1. monoclinic ZrSe$_2$Br$_2$ (C2/m): r2SCAN+D3(BJ) lowest zone-centre optic mode frequency (negative when imaginary) 53.27 cm^-1
2. trigonal MgHg$_7$SSe$_7$ (P3m1): r2SCAN+SOC E$_f$ -0.42 eV/atom
3. monoclinic Rb$_2$ZrF$_4$Cl$_2$ (C2/m): SevenNet-0 (machine-learned potential) (remark: without LO-TO splitting) highest-frequency Γ mode without LO–TO splitting 535 cm^-1
4. tetragonal Mn$_2$AlPb (I4mm), on the lattice of Mn2AlGe: HSE06 hybrid DFT lowest zone-centre optic mode frequency (negative when imaginary) 85.71 cm^-1